Calculated properties

We ran r2SCAN on TiCo4Ge3 (I4/mmm) (+2.4% biaxial strain in the (001) plane, other dimensions held) and found that its N(E) within ~0.2 eV of EF is 0.236 states/eV per atom, its spin polarisation of the electronic states near the Fermi level is 65.83 % and its largest atomic spin magnetic moment is 1.086 μ_B.
We ran MS0 on 1T-VTe2 (P-3m1, trigonal) and found that its N(E) within ~0.2 eV of EF is 0.491 states/eV per atom, its average Fermi velocity is 3.345 10⁵ m/s, its spin polarisation of the electronic states near the Fermi level is 61.49 % and its largest atomic spin magnetic moment is 1.555 μ_B.